At the transition-state theory on HSE06-D3(BJ)//r2SCAN+rVV10 level, the reaction O-H* + Hf(NMe2)4 → O-Hf(NMe2)3* + HNMe2 (Hf(NMe2)4 = tetrakis(dimethylamido)hafnium) at a full inhibitor layer of trimethoxy(phenyl)silane (bound by SiPh(OMe)3 + H* → SiC8H11O2* + CH4O; 2.5 per nm²), less one molecule per cell, on amorphous HfO2 with 6.7×10¹⁴ OH/cm² (1.19 nm² periodic slab, gas held at 10 Pa) (remark: not checked against measurements; a higher saddle may lie on the way; a surface atom is drawn up, over an unknown barrier; an unconfirmed saddle; one patch of a glass that a learned potential made; the reference layer relaxed to a lower form; with estimated vibrations) shows a k_B T² d ln k/dT for the reaction from the adsorbed state at 250 °C of 1.08 eV, a decadic logarithm of the rate coefficient in s⁻¹ for reaction out of the adsorbed state at 250 °C of -0.2, a log10 of the back-reaction rate constant in s⁻¹ at 250 °C of 8.7 and a log10 of the probability of reaction per gas-surface collision at 250 °C of -10.2.
At the r2SCAN level, Si-terminated C54 TiSi2(111) with a flat, clean surface (cut with its top layer 0.33 Å above the next (Ti) layer, primitive surface cell, with a the shortest axis and c the longest) (remark: not checked against measurements) shows an interband reflection fraction for electrons of 0.36.
At the a collision-limit estimate on PBE0-D3(BJ) with Lindemann falloff level, the gas-phase reaction SiH4 → SiH3 + H (remark: not checked against measurements) shows a log10 of the upper-bound rate coefficient in s⁻¹ (300 °C, 100 Pa N2 buffer gas) of -19.7.
At the PBEsol + Landauer transport level, WSi2 (C11b) (413) twin boundary (remark: the same calculation in r2SCAN missed its lab check on pure metals' clean boundaries; sensitive to the cell, as the crystal has few channels) shows an areal resistance of 27.1 fΩ m², a mean probability of electron backscattering at the interface of 80.3 % and an area-normalised Landauer conductance, G/A of 0.02963 ×10¹⁵ S/m².
At the B2GP-PLYP-D3(BJ)//ωB97X-D3(BJ) level, the gas-phase dissociative electron attachment e⁻ + WF5(NHMe) → WF4(NHMe)⁻ + F (remark: not checked against measurements) shows a thermochemical threshold at 0 K of 3.10 eV.
At the TASK level, H interstitial near the amorphous Al2O3/amorphous SiO2 interface (within amorphous Al2O3, 4.9 Å off interface 2, attached to 1 O in charge state q = +1, to 2 Al in charge state q = -1) (remark: one site in one model; a metastable level in HSE06; includes a wider rearrangement of the stack; the H stays a proton, with its electrons on the stack's own atoms; not converged with the cell's size; the same calculation in HSE06 missed its lab check) shows an ε(0/-1) − E_VBM, a-Al2O3 of 0.88 eV.
According to PBEsol on rescaled r2SCAN geometries, the Mo-C pair (Mo on Cu's site and interstitial C) in Cu (Fm-3m) (108-site supercell) (remark: not checked against measurements) has an E_bind for the most energetically favourable geometry found (positive if bound) of 1.230 eV.
At the scalar-relativistic r2SCAN level, a pair of neutral Cu and Pt atoms in vacuum (lowest state found, repulsive part of V(R), classical collision of moving Cu with stationary Pt, lab-frame projectile energy) (remark: not checked against measurements) shows a −(1/N)(dE/dx)_n at E = 133 eV of 214 eV Å², a −(1/N)(dE/dx)_n at E = 398 eV of 418 eV Å², a −(1/N)(dE/dx)_n at E = 1326 eV of 801 eV Å² and a −(1/N)(dE/dx)_n at E = 3977 eV of 1360 eV Å².
At the r2SCAN+rVV10 level, monolayer MoS2, after adsorbing 8.6 H per nm² (1.40 nm² cell) (remark: a rebuilt layer, which a real surface needn't reach) shows an E_v of the slab relative to E_vac of -4.88 eV and a conduction band minimum of the slab relative to vacuum of -4.61 eV.
At the r2SCAN ΔSCF on r2SCAN+rVV10 geometries level, a Cl atom (bonded to Hf; one of 4 alike) of intact adsorbed HfCl4 on dried amorphous SiO2, with strained, exposed Si and 1.4 free OH per nm² (coverage 0.69 per nm²) (remark: not checked against measurements; one small patch, and a learned potential made the glass; the surface is metastable, as it has a lower form; at best metastable, as a reacted form is lower) shows a Cl 2p3/2 core-level shift with respect to Hf-bound Cl in gaseous HfCl4 of -1.15 eV, a Cl 2p3/2 binding-energy shift excluding final-state relaxation, relative to Cl bound to Hf in gaseous HfCl4 of -0.43 eV and an electronic relaxation part of the chlorine 2p3/2 XPS shift, referenced to Cl attached to Hf in HfCl4 vapour of -0.72 eV.
At the scalar-relativistic r2SCAN level, a pair of neutral P and Ru atoms in vacuum (lowest state found, repulsive part of V(R), classical collision of moving P with stationary Ru, lab-frame projectile energy) (remark: not checked against measurements) shows a −(1/N)(dE/dx)_n at E = 131 eV of 170 eV Å², a −(1/N)(dE/dx)_n at E = 392 eV of 322 eV Å², a −(1/N)(dE/dx)_n at E = 1306 eV of 545 eV Å² and a −(1/N)(dE/dx)_n at E = 3919 eV of 789 eV Å².
At the transition-state theory on r2SCAN+rVV10 level, the reaction Si-H + NH3 → Si-NH2 + H2 of one molecule with one Si-H bond in a-SiC:H with 42 at.% H (modeled as Si40C44H60) (a single 1.49 Å bond taken as typical, Si under attack has 2 Si–H and 2 Si–C bonds, leaving H is bonded to 1 Si) (remark: not checked against measurements; the glass is a bond-switching model; no tunnelling or back reaction) shows a base-10 logarithm of the ZPE-inclusive rate prefactor in s⁻¹ at 25 °C of 13.9, a lg k at 400 °C (rate constant k in s⁻¹, reactant molecule already beside the bond) of -2.8, a log10 of the reaction rate per bond in s⁻¹ at 400 °C, in equilibrium with the gas at 1 bar of -9.3, a base-10 logarithm of the ZPE-inclusive rate prefactor in s⁻¹ at 400 °C of 12.5, a lg k at 900 °C (rate constant k in s⁻¹, reactant molecule already beside the bond) of 3.3 and a log10 of the reaction rate per bond in s⁻¹ at 900 °C, in equilibrium with the gas at 1 bar of -3.0.
According to r2SCAN, an unsupported (110) film with a thickness of 0.67 nm, made of Mo (Im-3m, no. 229) (3 atomic planes, ordered array of 7.1 F adatoms per nm² on the upper surface, at 300 K, current flow in the [1-1-1] direction) (remark: not checked against measurements) has a G_ball/W (ΔE_F = -0.2 eV) of 10.3 G₀/nm, a G_ball/W (ΔE_F = -0.1 eV) of 8.57 G₀/nm, a G_ball/W (ΔE_F = +0.1 eV) of 8.71 G₀/nm and a G_ball/W (ΔE_F = +0.2 eV) of 9.96 G₀/nm.
According to ωB97M-V//ωB97X-D3(BJ), the gas-phase dissociative electron attachment e⁻ + HfCl4(OMe2) → HfCl3(OMe2) + Cl⁻ (remark: not checked against measurements) has a thermochemical threshold at 0 K of 1.54 eV.
At the r2SCAN + T-matrix and Boltzmann transport level, Ge on Zn's site in wurtzite ZnO (P63mc) (charge +2, no free-carrier scattering, 1e20 defects/cm³, averaged over directions) (remark: this method missed its lab check on dopants that give free carriers; the defect's scattering is probably a little low) shows a lattice thermal conductivity κ_L at 300 K including only the force-constant perturbation of the defect of 37.2 W/mK.
According to r2SCAN, the chlorine-on-oxygen substitutional defect in amorphous indium-gallium-zinc oxide (In:Ga:Zn molar ratio of 4:1:1) (charge +1, as a chloride ion, with Cl bonded to In at 2.47 Å, In at 2.61 Å, In at 2.65 Å, In at 2.80 Å) (remark: a learned potential made the glass) has a harmonic wavenumber of the highest localised defect vibration (host immobilised) of 315 1/cm and a Bader charge of that Cl of -0.66 e.
At the HSE06 level, H interstitial near the amorphous HfO2/amorphous InGaZnO4 interface (distance to interface 1 = 1.9 Å, in a-InGaZnO4, CN(O) = 1 at q = +1, CN(O) = 1 at q = -1) (remark: one site in one model; one charge is only metastable; the H stays a proton, with its electrons on the stack's own atoms; a charge may be bound only by the small cell; its depth differs with its charge; this method missed its lab check; includes rebonding) shows an unrelaxed trap level (0 → +1, initial-state geometry) above the valence band top of amorphous InGaZnO4 of 2.39 eV, a Franck-Condon relaxation energy in charge state +1 after the vertical transition from 0 of 1.32 eV and a total mass-weighted displacement, +1/0 of 18.9 amu^½ Å.
According to r2SCAN, substitutional W on the Al site at the [001](110) unstable stacking fault in AlRu (Pm-3m, no. 221) (remark: this method probably overstates the magnetism) has a magnetic moment of W at the site nearest the fault plane of 0.04 μ_B and a μ(W) far from the fault of 0.00 μ_B.
At the RPBE//r2SCAN+rVV10 level, the reaction 1/2 H2(g) → H(surface) on clean Ir(111) surface after uptake of 15.7 H atoms/nm² (A = 0.76 nm² per surface cell) (remark: r2SCAN+rVV10 missed its lab check) shows a mean differential reaction energy over the range from zero to this coverage of -0.20 eV and an avg. reaction energy, initial coverage 11.8 nm⁻², final coverage as stated of -0.01 eV.
At the PBEsol level, a Mo adatom on Mg(0001) (remark: the same calculation in r2SCAN+rVV10 missed its lab check on barriers) shows a lowest hopping diffusion barrier of 0.054 eV and an activation barrier for atomic exchange between the adatom and the surface layer of 0.153 eV.
According to r2SCAN + T-matrix and Boltzmann transport, Si substituting for B in cubic BN ([defect] = 1×10²⁰ cm⁻³, q = +1, ignoring scattering from mobile carriers) (remark: this method missed its lab check on dopants that give free carriers) has a κ_L (300 K, defect mass perturbation only) of 520 W/mK.
At the optB88-vdW//rev-vdW-DF2 level, the Al(CH3CH(CH2)CH3)2F adsorbate on the (110) face of NiAl terminated by aluminum and nickel (remark: the same calculation in rev-vdW-DF2 missed its lab check on binding energies) shows an adsorption Gibbs free energy ΔG_ads(T, p) at T = 200 °C and p = 10 Pa, harmonic approximation of -0.44 eV, an adsorption Gibbs free energy ΔG_ads(T, p) at T = 300 °C and p = 10 Pa, harmonic approximation of -0.15 eV and an adsorption Gibbs free energy ΔG_ads(T, p) at T = 400 °C and p = 10 Pa, harmonic approximation of 0.15 eV.
At the scalar-relativistic Hartree-Fock level, a pair of neutral Mn and Ru atoms in vacuum (lowest-energy state found, with respect to the isolated atoms) (remark: not checked against measurements) shows an interatomic potential at 1.2 Å of 43.07 eV, an interatomic potential at 1.3 Å of 28.66 eV, an interatomic potential at 1.4 Å of 20.22 eV, an interatomic potential at 1.5 Å of 14.86 eV, an interatomic potential at 1.6 Å of 10.79 eV and an interatomic potential at 1.8 Å of 5.553 eV.
According to r2SCAN + T-matrix and Boltzmann transport, Co on Al's site in wurtzite AlN (P63mc) (neutral, 4 unpaired electrons, averaged over directions) (remark: this method missed its lab check; leaves out scattering by the defect's spin or reorientation) has a defect concentration for a 10% reduction in lattice thermal conductivity at 300 K of 5.9e+18 per cm³ and a defect concentration for a 50% reduction in lattice thermal conductivity at 300 K of 1e+20 per cm³.
According to rev-vdW-DF2, the bond-breaking step that turns adsorbed AlCl3I into adsorbed AlCl2I plus chlorine adatom on Al/Sc-terminated Al3Sc(111) (remark: this method missed its lab check) has a barrier height from the adsorbed reactant to the transition state of 0.18 eV.
At the HSE06 on r2SCAN geometries level, an O atom (bonded to 4 Zn; 3.41 Å from the defect) at an O vacancy (charge 0; the missing O was bonded to 2 Ga and 1 Zn; nearest metals In at 2.1 Å, Zn at 2.1 Å, Ga at 2.2 Å, Ga at 2.9 Å and In at 3.2 Å) in amorphous InGaZnO4 (remark: such values missed their lab check; a learned potential made the glass) shows a C_Q (e²qQ/h) of ¹⁷O of 1.83 MHz.
According to HSE06 on r2SCAN geometries, the intrinsic SF on (111) in GaSb (F-43m, no. 216) (2% biaxial tensile strain in the plane, periodic repeat of 49 Å) (remark: not checked against measurements; the cell has little or no gap) has a theoretical band gap of the perfect crystal of 0.399 eV.
At the r2SCAN+rVV10 level, a free-standing (111)-cut slab of CaF₂-type CeO2 (Fm-3m) containing 2 cation planes (pristine surface) (remark: not checked against measurements) shows an effective coordination number in cation layer 1 from the surface, averaged over both faces of 7.0.
At the r2SCAN with HSE06 band edges level, interstitial C in α-quartz GeO2 (P3121) (with the pure elements as reservoirs) (remark: a lower state may be missing; not checked against measurements) shows a ΔH_f (E_F = E_VBM + E_g/2) of 3.21 eV and a defect charge state q (E_F at midgap) of 0.00 e.
At the ωB97X-D3(BJ) level, the abstraction reaction MoBr4 + H → MoBr3 + HBr in the gas phase shows a partial atomic charge (Hirshfeld) on Mo in product 1 of 0.47 e, a d(H–Br) of the new bond in the second product of 1.42 Å and a H-Br Mayer BO (bond formed, product 2) of 0.99.
According to HSE06 ΔSCF, an O atom (bonded to 2 Al at 1.69 to 1.71 Å with an angle of 98°; 2.9 Å from the defect's centre; 5.1 Å into the amorphous Al2O3 from the interface at the Ga face (0001) of GaN) at an O vacancy (charge +2; 4.8 Å into the amorphous Al2O3 from the interface at the Ga face (0001) of GaN) in a stack of Al2O3 layer on the (0001) surface of GaN (remark: atoms' shifts narrowly missed their lab check; one small model of the interface; the glass has partly ordered; includes a wider rearrangement of the stack) has a defect-induced shift in the O 1s binding energy of the same atom of -0.43 eV.
According to binary-encounter-Bethe (BEB) theory on Hartree-Fock orbitals with an ωB97M-V threshold, gaseous ZnCl2(thf) (name: dichloro(tetrahydrofuran)zinc) (remark: not checked against measurements) has an electron-impact ionisation rate coefficient for Maxwellian electrons at kT = 2 eV of 3.2e-16 m³/s, an electron-impact ionisation rate coefficient for Maxwellian electrons at kT = 3 eV of 3.1e-15 m³/s, an electron-impact ionisation rate coefficient for Maxwellian electrons at kT = 5 eV of 2.2e-14 m³/s and an electron-impact ionisation rate coefficient for Maxwellian electrons at kT = 10 eV of 1.2e-13 m³/s.